DFT results

We ran harmonic transition-state theory on optB88-vdW//rev-vdW-DF2 on HCHO* → CH2* + O* on Ru(0001) at a TMM precoverage of 2.9 nm⁻² (1.02 nm² cell, tmm: trimethylenemethane) (remark: the same calculation in rev-vdW-DF2 missed its lab check on clean surfaces' barriers; any barrier to entering the layer is left out) and found that its log10 of the reactive sticking coefficient at 300 °C, neglecting site blocking by the layer is -5.1. We ran harmonic transition-state theory on RPBE//rev-vdW-DF2 on the loss of one H atom from adsorbed HCOOH to the Mo(110) surface, leaving COOH* and H*, at a CO precoverage of 10.7 per nm² (simulation cell of 1.12 nm² in the surface plane) (remark: the barrier may be too high, as the path starts above the reactants' lowest state; any barrier to entering the layer is left out) and found that its log10 of the reactive sticking coefficient at 300 °C, neglecting site blocking by the layer is -20.3.